Pd4Ag in R-3m, (10-11) surface, 9.5 Å film
functional: BEEF-vdW
work function: 5.08 eV